DFT results

| Crystal | Space group | Case | Method | Result |
|---|---|---|---|---|
| Al₂ScN₃ | P6₃mc, hexagonal | neutral N vacancy (V_{N}) (next to 4 Al), 48-atom cell | HSE06+D3(BJ) | calculated widest gap near the Fermi level 2.364 eV; calculated gap between filled and empty levels 0.202 eV; net spin moment of the cell 1 μB; largest spin moment on one atom 0.024 μB |
| tin carbide | Pnnm, orthorhombic | (001) facet, 7.1 Å film | PW91 | density of states within about 0.2 eV of the Fermi level 0.254 states/eV per atom |
| hafnium ditelluride | P-3m1, trigonal | Bi substituting for Te (Bi_{Te}), under -2% of biaxial strain in the (0001) plane, 1 in 18 | r2SCAN+D3(BJ)-ATM | density of states within about 0.4 eV of the Fermi level 0.282 states/eV per atom |
| TaNbS2F4 | P4/mmm | neutral Nb-on-Ta antisite, 32-atom cell, from the pure elements | PET-OMAD-S (machine-learned potential) | defect formation energy -0.1 eV |